DFT-r2SCAN predicts that Nb3SiN (#63) has a number of 4d electrons per niobium atom in filled states of 4.1, a niobium 4d band centre (filled states only, Fermi level at zero) of -3.06 eV, a number of 3p electrons per silicon atom in filled states of 2.8, a silicon 3p band centre (filled states only, Fermi level at zero) of -3.87 eV, a number of 2p electrons per nitrogen atom in filled states of 4.0 and a nitrogen 2p band centre (filled states only, Fermi level at zero) of -6.02 eV.

r2SCAN+rVV10 predicts that C8H6Cl4CuN4 (#14) has a number of 3d electrons per copper atom in filled states of 9.3, an occupied Cu 3d band centre relative to the VBM of -2.17 eV, a number of 2p electrons per carbon atom in filled states of 2.4, an occupied C 2p band centre relative to the VBM of -5.83 eV, a number of 2p electrons per nitrogen atom in filled states of 3.4 and an occupied N 2p band centre relative to the VBM of -5.00 eV.

DFT-r2SCAN gives Eu2Pt3CuSi4 (P-4m2) a number of 5d electrons per europium atom in filled states of 2.0, a europium 5d band centre (filled states only, Fermi level at zero) of -3.43 eV, a number of 4f electrons per europium atom in filled states of 6.7, a europium 4f band centre (filled states only, Fermi level at zero) of -0.37 eV, a number of 5d electrons per platinum atom in filled states of 8.9 and a platinum 5d band centre (filled states only, Fermi level at zero) of -4.34 eV.

r2SCAN+U predicts that ZnNiCr4O8 (#8) has a number of 3d electrons per zinc atom in filled states of 9.9, an occupied Zn 3d band centre relative to the VBM of -5.19 eV, a number of 3d electrons per nickel atom in filled states of 8.1, an occupied Ni 3d band centre relative to the VBM of -3.63 eV, a number of 3d electrons per chromium atom in filled states of 4.1 and an occupied Cr 3d band centre relative to the VBM of -2.23 eV.

DFT-r2SCAN gives Mo3Ni2Pt4 (#12) a number of 4d electrons per molybdenum atom in filled states of 5.2, a molybdenum 4d band centre (filled states only, Fermi level at zero) of -3.05 eV, a number of 3d electrons per nickel atom in filled states of 8.8, a nickel 3d band centre (filled states only, Fermi level at zero) of -1.83 eV, a number of 5d electrons per platinum atom in filled states of 8.8 and a platinum 5d band centre (filled states only, Fermi level at zero) of -4.32 eV.

DFT-r2SCAN gives Cu2In2Sn (#15) a number of 5s electrons per tin atom in filled states of 1.6, a tin 5s band centre (filled states only, Fermi level at zero) of -6.70 eV, a number of 5p electrons per tin atom in filled states of 2.5 and a tin 5p band centre (filled states only, Fermi level at zero) of -3.16 eV.

DFT-r2SCAN predicts that Mg2InGa6 (Immm) has a number of 5s electrons per indium atom in filled states of 1.3, an indium 5s band centre (filled states only, Fermi level at zero) of -4.15 eV, a number of 5p electrons per indium atom in filled states of 1.4, an indium 5p band centre (filled states only, Fermi level at zero) of -4.20 eV, a number of 4s electrons per gallium atom in filled states of 1.1 and a gallium 4s band centre (filled states only, Fermi level at zero) of -6.56 eV.

r2SCAN+rVV10 predicts that SbAsSe3 (#11) has a number of 4p electrons per selenium atom in filled states of 4.3 and an occupied Se 4p band centre relative to the VBM of -2.77 eV.